Computed values

[DFT-HSE06] CaY₂AlO (P4/mmm): elastic stiffness constant C33 = 136.1 GPa, elastic stiffness constant C44 = 61.05 GPa, Poisson's ratio (Hill) = 0.201, longitudinal wave speed c_L in a polycrystal = 6.158 km/s, transverse elastic wave velocity in the polycrystal = 3.768 km/s, Θ_D (elastic) = 447.1 K
[DFT-HSE06] YSc2InC (P4/mmm): elastic stiffness constant C33 = 219.9 GPa, elastic stiffness constant C44 = 75.75 GPa, Poisson's ratio (Hill) = 0.166, longitudinal wave speed c_L in a polycrystal = 6.475 km/s, transverse elastic wave velocity in the polycrystal = 4.098 km/s, Θ_D (elastic) = 491.4 K
[DFT-PBEsol] CaPd₂SiP (I4mm): elastic stiffness constant C33 = 206.8 GPa, elastic stiffness constant C44 = 59.64 GPa, Poisson's ratio (Hill) = 0.333, longitudinal wave speed c_L in a polycrystal = 5.463 km/s, transverse elastic wave velocity in the polycrystal = 2.733 km/s, Θ_D (elastic) = 358.1 K
[DFT-PBEsol] Sc₅Ti₃N₈ (R-3m): elastic stiffness constant C33 = 489.7 GPa, elastic stiffness constant C44 = 191.1 GPa, Poisson's ratio (Hill) = 0.197
[DFT-PBEsol] YScTe (P4/nmm): elastic stiffness constant C33 = 126.9 GPa, elastic stiffness constant C44 = 42.49 GPa, Poisson's ratio (Hill) = 0.287, longitudinal wave speed c_L in a polycrystal = 4.563 km/s, transverse elastic wave velocity in the polycrystal = 2.492 km/s, Θ_D (elastic) = 286.4 K
[DFT-PBEsol] Ca₂PtAl₃ (R-3m): elastic stiffness constant C33 = 166.0 GPa, elastic stiffness constant C44 = 53.26 GPa, Poisson's ratio (Hill) = 0.232
[DFT-PBEsol] Ta₂CuPtPd₁₂ (I4/mmm): elastic stiffness constant C33 = 289.7 GPa, elastic stiffness constant C44 = 121.4 GPa, highest zone-center phonon frequency of the computed cell = 222.3 1/cm, Poisson's ratio (Hill) = 0.336, longitudinal wave speed c_L in a polycrystal = 4.935 km/s, transverse elastic wave velocity in the polycrystal = 2.455 km/s
[DFT-r2SCAN] LaV₆Sn₆ (P6/mmm): elastic stiffness constant C33 = 270.4 GPa, elastic stiffness constant C44 = 79.90 GPa, Poisson's ratio (Hill) = 0.224, longitudinal wave speed c_L in a polycrystal = 5.524 km/s, transverse elastic wave velocity in the polycrystal = 3.295 km/s, Θ_D (elastic) = 407.4 K
[HSEsol] NaLi₃B₄C₄ (P-6m2): elastic stiffness constant C33 = 215.7 GPa, elastic stiffness constant C44 = 37.28 GPa, highest zone-center phonon frequency of the computed cell = 1201 1/cm, alloy formation enthalpy from the P-6m2 parent compounds NaBC and LiBC = 31.75 meV/atom, Poisson's ratio (Hill) = 0.202
[rVV10] RhTeBr (R3m): elastic stiffness constant C33 = 40.28 GPa, elastic stiffness constant C44 = 8.38 GPa, Poisson's ratio (Hill) = 0.311
[DFT-PBEsol] Sr₂RuGa₃ (P6₃/mmc): elastic stiffness constant C33 = 162.1 GPa, elastic stiffness constant C44 = 48.32 GPa, Poisson's ratio (Hill) = 0.232, longitudinal wave speed c_L in a polycrystal = 4.175 km/s, transverse elastic wave velocity in the polycrystal = 2.467 km/s, Θ_D (elastic) = 296.1 K
[DFT-PBEsol] ZrAuGa (P6₃mc): elastic stiffness constant C33 = 185.1 GPa, elastic stiffness constant C44 = 76.89 GPa, Poisson's ratio (Hill) = 0.284, longitudinal wave speed c_L in a polycrystal = 4.571 km/s, transverse elastic wave velocity in the polycrystal = 2.509 km/s, Θ_D (elastic) = 317.1 K
[DFT-PBEsol] Y₂ZrIr₃ (P6₃/mmc): elastic stiffness constant C33 = 289.5 GPa, elastic stiffness constant C44 = 20.33 GPa, Poisson's ratio (Hill) = 0.369, longitudinal wave speed c_L in a polycrystal = 4.330 km/s, transverse elastic wave velocity in the polycrystal = 1.971 km/s, Θ_D (elastic) = 248.2 K
[DFT-PBEsol] Sr4Sb2N (I4/mmm): elastic stiffness constant C33 = 78.78 GPa, elastic stiffness constant C44 = 15.88 GPa, Poisson's ratio (Hill) = 0.282, longitudinal wave speed c_L in a polycrystal = 3.846 km/s, transverse elastic wave velocity in the polycrystal = 2.117 km/s, Θ_D (elastic) = 225.3 K
[DFT-PBEsol] TaNi2Al3 (P4/mmm): elastic stiffness constant C33 = 216.7 GPa, elastic stiffness constant C44 = 128.4 GPa, Poisson's ratio (Hill) = 0.282, longitudinal wave speed c_L in a polycrystal = 6.021 km/s, transverse elastic wave velocity in the polycrystal = 3.318 km/s, Θ_D (elastic) = 465.7 K
[DFT-PBEsol] Ba₂MgAu (P4/mmm): elastic stiffness constant C33 = 30.52 GPa, elastic stiffness constant C44 = 15.49 GPa, Poisson's ratio (Hill) = 0.288, longitudinal wave speed c_L in a polycrystal = 2.642 km/s, transverse elastic wave velocity in the polycrystal = 1.443 km/s, Θ_D (elastic) = 147.3 K
[DFT-PBEsol] CaAu₂AgZn₂ (P-3m1): elastic stiffness constant C33 = 67.99 GPa, elastic stiffness constant C44 = 28.77 GPa, Poisson's ratio (Hill) = 0.329, longitudinal wave speed c_L in a polycrystal = 3.370 km/s, transverse elastic wave velocity in the polycrystal = 1.700 km/s, Θ_D (elastic) = 214.7 K
[DFT-PBEsol] LaHfGe₃ (P6₃/mmc): elastic stiffness constant C33 = 168.3 GPa, elastic stiffness constant C44 = 60.20 GPa, Poisson's ratio (Hill) = 0.237, longitudinal wave speed c_L in a polycrystal = 4.677 km/s, transverse elastic wave velocity in the polycrystal = 2.747 km/s, Θ_D (elastic) = 327.1 K
[DFT-PBEsol] Fe2ZnAl (I-4m2): elastic stiffness constant C33 = 144.2 GPa, elastic stiffness constant C44 = 83.70 GPa, largest single-site spin moment (m_max) = 2.181 μ_B
[DFT-PBEsol] CaAg2SnS4 (I-42m): elastic stiffness constant C33 = 48.72 GPa, elastic stiffness constant C44 = 14.04 GPa, Poisson's ratio (Hill) = 0.420
[DFT-PBEsol] Sr₂AuAl (R3m): elastic stiffness constant C33 = 20.84 GPa, elastic stiffness constant C44 = 5.87 GPa, Poisson's ratio (Hill) = 0.308, longitudinal wave speed c_L in a polycrystal = 2.734 km/s, transverse elastic wave velocity in the polycrystal = 1.441 km/s, Θ_D (elastic) = 147.6 K
[DFT-PBEsol] ThCuAsO (P4/nmm): elastic stiffness constant C33 = 167.8 GPa, elastic stiffness constant C44 = 79.44 GPa, Poisson's ratio (Hill) = 0.278, longitudinal wave speed c_L in a polycrystal = 4.880 km/s, transverse elastic wave velocity in the polycrystal = 2.707 km/s, Θ_D (elastic) = 355.4 K
[DFT-PBEsol] Ti₂V₂Ir (I4/mmm): elastic stiffness constant C33 = 315.1 GPa, elastic stiffness constant C44 = 79.75 GPa, Poisson's ratio (Hill) = 0.320, longitudinal wave speed c_L in a polycrystal = 5.760 km/s, transverse elastic wave velocity in the polycrystal = 2.963 km/s, Θ_D (elastic) = 408.7 K
[DFT-PBEsol] Pd₂Si (dipalladium silicide) (P4/nmm): elastic stiffness constant C33 = 359.1 GPa, elastic stiffness constant C44 = 51.19 GPa, Poisson's ratio (Hill) = 0.359, longitudinal wave speed c_L in a polycrystal = 5.384 km/s, transverse elastic wave velocity in the polycrystal = 2.526 km/s, Θ_D (elastic) = 348.5 K; vs experiment: Pd2Si (P-62m): Debye temperature = 337 K (calorimetric, low-temperature specific heat)